With r2SCAN+rVV10, we obtain for a substitutional Ga impurity at the Cd site in wurtzite cadmium sulfide [P6_3mc] (site fraction 1/18) (remark: doubtful: it includes the strain energy of another functional's geometry) a substitution energy of 1.06 eV.
Calculations on a substitutional Ag impurity at the Cu site in trigonal CuZnS2 [P3m1] (+2% biaxial strain in the (0001) plane, 1/9 doping) with PBEsol yield a substitution energy of 0.50 eV.
Calculations on Bi substituting for Te in MoReS3Te [P3m1] (1 in 4) with PBE+D3(BJ) yield a substitution energy of 0.12 eV.
With PET-OMat-S (machine-learned potential), we obtain for a substitutional Pt impurity at the Ag site (site 2 of 4) in monoclinic silver aluminum telluride (AgAlTe2) [Pm] (site fraction 1/8) a substitution energy of -1.22 eV.
Calculations on a substitutional Ga impurity at the Zn site in cubic VZn3 [Pm-3m] (site fraction 1/24) with PBE yield a substitution energy of -0.51 eV.
Calculations on Sn substituting for Sb in Ga3PAsSb [P3m1] (1 in 4) with WC (remark: doubtful: it includes the strain energy of another functional's geometry) yield a substitution energy of 0.45 eV.
Calculations on P substituting for S in Zn2SeS [P-4m2] (1 in 8) with r²SCAN (remark: doubtful) yield a substitution energy of 2.41 eV.
Calculations on a substitutional Al impurity at the Si site (next to 3 Mo, 5 Si and 2 W) in monoclinic W2MoSi6 [C2/m] (site fraction 1/18) with PET-MAD-S 1.6 (machine-learned potential) yield a substitution energy of -0.02 eV.
Calculations on a substitutional Se impurity at the N site (site 3 of 5) in monoclinic Ga6N5P [Cm] (site fraction 1/10) with r²SCAN yield a substitution energy of 2.34 eV.
With MACE-MPA-0 (machine-learned potential), we obtain for Ge substituting for Ga (site 2 of 4) in InGa2N3 [P3m1] (1 in 12) a substitution energy of 1.17 eV.
With r²SCAN, we obtain for Sn substituting for Si in TiGeSi [F222] (1 in 12) a substitution energy of 0.91 eV.
Calculations on a substitutional Bi impurity at the Se site in 1T-hafnium diselenide (site fraction 1/18) with LDA (remark: doubtful: it includes the strain energy of another functional's geometry) yield a substitution energy of 2.52 eV.
With optB86b-vdW, we obtain for a substitutional Al impurity at the Si site (site 1 of 4) in monoclinic GeSi4C4Sn [Cm] (site fraction 1/12) (remark: doubtful: it includes the strain energy of another functional's geometry) a substitution energy of -0.62 eV.
Calculations on a substitutional Ge impurity at the In site (site 2 of 3) in a sheet of In5GaS6 (site fraction 1/15) with PBE+D3 (remark: doubtful: it includes the strain energy of another functional's geometry) yield a substitution energy of 1.38 eV.
Calculations on Sb substituting for Te in Ge4TeSe3 [R3m] (1 in 4) with AM05 (remark: doubtful: it includes the strain energy of another functional's geometry) yield a substitution energy of 0.61 eV.
Calculations on a substitutional In impurity at the Re site in cubic HgReO3 [Pm-3m] (site fraction 1/8) with PET-OMAD-S (machine-learned potential) yield a substitution energy of -0.02 eV.
Calculations on a substitutional Ga impurity at the Si site (next to 3 Co and 6 Ti) in trigonal TiCoSi [P31m] (site fraction 1/9) with LDA (remark: doubtful: it includes the strain energy of another functional's geometry) yield a substitution energy of 1.32 eV.
With r2SCAN+D3(BJ), we obtain for a substitutional Sb impurity at the Se site in trigonal TiSnS3Se [P3m1] (site fraction 1/4) (remark: doubtful) a substitution energy of 2.04 eV.
With PBE+D3(BJ), we obtain for a substitutional Cl impurity at the S site (next to 1 Hf and 2 Zr) in monoclinic ordered Hf0.5Zr0.5S2 [P2/m] (biaxially strained by +2% in (100) (hexagonal {0001}), doped at 1 in 16) a substitution energy of -0.22 eV.
Calculations on S substituting for Cl in Na2HCl [R-3m] (under -0.8% of biaxial strain in the (0001) plane ({111} on the underlying cubic axes), 1 in 7) with PW91 (remark: doubtful: it includes the strain energy of another functional's geometry) yield a substitution energy of 3.34 eV.
With r2SCAN+rVV10, we obtain for As substituting for Se (next to 3 Ti) in TiMoS2Se2 [P3m1] (1 in 8) (remark: doubtful: it includes the strain energy of another functional's geometry) a substitution energy of 1.90 eV.
Calculations on In substituting for Mg in Mg3ZnO4 [Pm-3m] (1 in 12) with PW91 (remark: doubtful: it includes the strain energy of another functional's geometry) yield a substitution energy of 5.06 eV.
With PBE, we obtain for a substitutional Pb impurity at the Al site in trigonal SrAl2Si2 [P-3m1] (site fraction 1/12) (remark: doubtful: it includes the strain energy of another functional's geometry) a substitution energy of 1.37 eV.
With PBEsol, we obtain for a substitutional Ca impurity at the Y site in trigonal MgYAg [P31m] (site fraction 1/9) a substitution energy of 0.15 eV.
With PBE, we obtain for N substituting for C in Li2Fe2CS [P4mm] (1 in 4) (remark: doubtful: it includes the strain energy of another functional's geometry) a substitution energy of -0.57 eV.
Calculations on a substitutional Ag impurity at the W site in orthorhombic ZrWMo2Si4 [Pmm2] (site fraction 1/4) with r2SCAN+SOC (remark: doubtful: it includes the strain energy of another functional's geometry) yield a substitution energy of 0.89 eV.
Calculations on a substitutional Te impurity at the Se site (next to 3 In) in rhombohedral In3GaSe2S2 [R3m] (site fraction 1/8) with PBE+D3(BJ) yield a substitution energy of 0.65 eV.
With PET-OMat-S (machine-learned potential), we obtain for a substitutional Mo impurity at the W site in orthorhombic ThWB4 [Cmmm] (site fraction 1/4) a substitution energy of -0.33 eV.
Calculations on a substitutional Mg impurity at the Si site (site 4 of 9) in rhombohedral ordered Ge0.1Si0.9 [R3m] (site fraction 1/36) with PBEsol (remark: doubtful) yield a substitution energy of 2.02 eV.
Calculations on a substitutional S impurity at the N site (next to 4 Nb and 2 Ta) in orthorhombic ordered Ta0.5Nb0.5N [Imm2] (site fraction 1/16) with MACE-MPA-0 (machine-learned potential) yield a substitution energy of 2.19 eV.
Calculations on a substitutional W impurity at the Mo site in tetragonal TiMoAg2Al4 [P4/mmm] (site fraction 1/4) with MACE-MPA-0 (machine-learned potential) yield a substitution energy of 0.92 eV.
Calculations on a substitutional Re impurity at the Mo site in β-molybdenum digermanide [I4/mmm] (site fraction 1/9) with PET-OMat-S (machine-learned potential) yield a substitution energy of 0.62 eV.